With r²SCAN+rVV10, we obtain for the reaction Al(CH3)2* → AlCH3* + CH3* (decomposition of an adsorbed fragment; the group's CH3 moves to a surface Al atom that is three or more bonds from its site, and its Al atom bonds to a surface N atom that is two bonds from its site) at two bonded surface atoms (Al-H and N-Al(CH3)2) on otherwise pristine AlN(10-10) surface (1.23 nm² surface cell) a product bond length r(C–Al) for the newly formed bond of 1.97 Å and a product bond length r(Al–N) for the newly formed bond of 2.00 Å.
Calculations on hexagonal AlN (P63mc) with Te substituting for 6.25% of the N atoms (3.0×10²¹ cm⁻³) (neutral dopants in a periodic supercell, undoped r2SCAN lattice parameters, without SOC) with TASK on r²SCAN geometries (remark: not checked against measurements; the structure may be peculiar to so small a cell) yield a mean energy of the majority-spin Te p level in the valence band (above the valence band edge) of -0.11 eV, a bottom of the majority-spin Te p level in the valence band (above the valence band edge) of -0.66 eV, a top of the majority-spin Te p level in the valence band (above the valence band edge) of 0.23 eV, a filling of the majority-spin Te p level in the valence band of 100 % and a share on Te of the majority-spin Te p level in the valence band of 41 %.
Calculations on a surface O atom (bonded to Mo of the adsorbate; accepting an H bond from O; 1.6 Å above the adsorbate-free surface's top heavy atom) beside reacted MoF6 (split into F5MoO (with O from the slab, on Ga) and F (on Ga)) on hydroxyl-terminated beta-Ga$_{2}$O$_{3}$ (010) surface carrying 5.8 OH/nm² at terminal sites and 5.8 OH/nm² at bridging sites (adsorption density 0.73 nm⁻²) with PBEsol ΔSCF on r²SCAN+rVV10 geometries (remark: its lab check passed, but had no case like this; other products may be lower) yield an O 1s core ionization energy (relative to the vacuum level of the surface with no adsorbate, calibrated using one experimental peak) of 536.62 eV and a binding energy offset of the oxygen 1s photoemission peak from the substrate's own peak of 0.84 eV.
With DD-r²SCAN, we obtain for Cr at the B position in c-BN (spin magnetic moments of 3 and 4 μB in charge states 0 and -1, respectively) a ΔQ (0/-1) of 0.96 amu^½ Å and a largest single-atom relaxation between charge states 0 and -1 of 0.11 Å.
With transition-state theory on RPBE, we obtain for a single Ir adatom at an A step (with a square microfacet) of fcc Co(111) (remark: the same calculation in r2SCAN+rVV10 missed its lab check on barriers; only a scale, as the barrier is under 3 kT) a per-path rate constant for adatom hopping on the terrace at 250 °C of 1.6e+11 s⁻¹ and a per-path rate constant for adatom hopping on the terrace at 400 °C of 2.8e+11 s⁻¹.
Calculations on Mg,W-codoped polar orthorhombic Hf$_{0.5}$Zr$_{0.5}$O$_{2}$ (Pca2₁) with 6.25% Mg and 6.25% W on the cation sites (no applied stress, random alloy modelled by one Hf$_{14}$Zr$_{14}$Mg$_{2}$W$_{2}$O$_{64}$ SQS, single-domain, axis convention: 1 the longest axis, 3 parallel to P on the fluorite-referenced branch) with PBEsol (remark: not checked against measurements) yield an elastic constant C$_{11}$ of 335 GPa, an elastic constant C$_{22}$ of 365 GPa, an elastic constant C$_{33}$ of 359 GPa, an elastic constant C$_{23}$ of 120 GPa, an elastic constant C$_{13}$ of 98 GPa and an elastic constant C$_{12}$ of 131 GPa.
Calculations on the band of the antisymmetric deformation of CH3 bonded to N (12 modes per cell) at the reacting site after the step Ge-O-H* + Hf(NMe2)4 → Ge-O-Hf(NMe2)3* + HNMe2 (earlier: GeCl4 binds at O-H and loses Cl as HCl, then H2O replaces the grafted group's Cl with OH, releasing HCl (three times)) on alpha-cristobalite SiO$_{2}$ (101) surface carrying 4.9 × 10¹⁴ single silanols/cm² (1.6 nm² supercell) with PBEsol (remark: not checked against measurements; the product may have lower forms; rough, from few k-points) yield an IR intensity per cell summed over both in-plane directions of 67 km/mol.
With rev-vdW-DF2, we obtain for an ordered monolayer of the carboxylic acid C7H5F9O2 (R-COOH → RCOO* + ½ H2, R = 1H,1H,2H,2H-perfluorohexyl) on (110) face of bare tungsten (packing density 2.83 molecules/nm², 1 per supercell) (remark: this kind of calculation missed its lab check; a carboxylate has bent over, and binds through its carbon too) a monolayer thickness d between the uppermost atoms of the uncoated substrate and of the molecules, neglecting H of 8.2 Å.
With rev-vdW-DF2 + harmonic transition-state theory, we obtain for chlorine ingress at the (111) face of molybdenum (1.9 Cl/nm², surface → subsurface (2.15–4.3 Å), most stable sites) (remark: not checked against measurements; the saddle leads to a state with a displaced host atom) a lg(k/s⁻¹) at 200 °C of -79.4, a lg(k/s⁻¹) at 300 °C of -63.6 and a lg(k/s⁻¹) at 400 °C of -52.4.
Calculations on Pd in an interstitial position in Al$_{4}$Sb$_{3}$As (space group P-43m) (ordered alloy, under the most favorable growth conditions for the defect, Δμ_Pd = -1.36 eV relative to the elemental phase) with r²SCAN+rVV10 with HSE06 band edges (remark: a lower state may be missing; not converged with the cell's size; the defect may not keep this charge in a larger cell; not checked against measurements) yield a formation energy E$_{f}$ of the defect with charge +2 for a Fermi level at the top of the valence band of 1.64 eV.
With r2SCAN, we obtain for Mn at the In position in bixbyite In$_{2}$O$_{3}$ (space group Ia-3) (indium site having 6 oxygen neighbours, mean distance 2.18 Å, excess of spin-up over spin-down worth 3 μB at charge +1 and 4 μB at charge 0, charge 0 relaxed to a metastable form) (remark: one charge would lose its carrier to a band; the host also self-traps holes; such values missed their lab check) a luminescence band width at 0 K for capture of a hole by the defect with charge 0 of 0.48 eV.
Calculations on Si$_{2}$H$_{6}$(ads) → SiH$_{3}$SiH$_{2}$(ads) + H(ads) on NbSi$_{2}$(10-12) (Si termination, Si precoverage 13.7 nm⁻²) (1.53 nm² surface supercell) with harmonic transition-state theory on RPBE//rev-vdW-DF2 (remark: the layer has a lower arrangement that the search missed; the reactant is unbound in this method, so this means little) yield a log10(k$_{1}$/s⁻¹), forward step, T = 200 °C of 4.1, a log10(k$_{1}$/s⁻¹), forward step, T = 300 °C of 5.3 and a log10(k$_{1}$/s⁻¹), forward step, T = 400 °C of 6.2.
With binary-encounter-Bethe (BEB) theory on G0W0 levels//ωB97X-D3(BJ), we obtain for gaseous BHBr (name: bromohydridoboron) (remark: not checked against measurements) a total electron impact ionisation cross-section at 70 eV of 6.65 Å², a total electron impact ionisation cross-section at 100 eV of 6.21 Å², a total electron impact ionisation cross-section at 200 eV of 4.63 Å², a total electron impact ionisation cross-section at 500 eV of 2.59 Å² and a total electron impact ionisation cross-section at 1000 eV of 1.54 Å².
Calculations on the reaction BH3* → BH2* + H* on Rh(100) with rev-vdW-DF2 (remark: not checked against measurements) yield a reaction energy E$_{rxn}$, non-interacting separate adsorbates of -0.45 eV.
Calculations on the complex formed by Nb at the Hf position and Si at the Hf position in monoclinic HfO$_{2}$ (space group P2$_{1}$/c) (spin magnetic moments of 1 and 0 μB in charge states +2 and +1, respectively) with r2SCAN (remark: the same atoms are lower as another defect; one charge would lose its carrier to a band; such values missed their lab check) yield a 1D effective phonon energy ħΩ, charge +2, +2/+1 CCD of 25 meV, an E(q = +1, R$_{eq}$ of q = +2) − E(q = +1, R$_{eq}$ of q = +1) of 1.22 eV, a Huang–Rhys factor in charge state +1, starting from the geometry of charge state +2 of 34, a 1D effective phonon energy ħΩ, charge +1, +2/+1 CCD of 31 meV and a full width at half maximum of the emission band at 0 K for electron capture at charge +2 of 0.57 eV.
With optB88-vdW//rev-vdW-DF2, we obtain for HCl dissociation (HCl* → Cl* + H*) on Mo$_{3}$Si(110), Si terminated, at a Cl precoverage of 8.9 per nm² (1.35 nm² surface supercell) (remark: the same calculation in rev-vdW-DF2 missed its lab check on clean surfaces' barriers; the layer rearranges into a higher form than its reference, and a lower one may exist) an activation energy (E$_{a}$) relative to the adsorbed reactant state of 1.36 eV, an E$_{TS}$ − E(separately adsorbed products) of 1.11 eV and an energy of the activated complex relative to the reactant in the gas phase of 1.15 eV.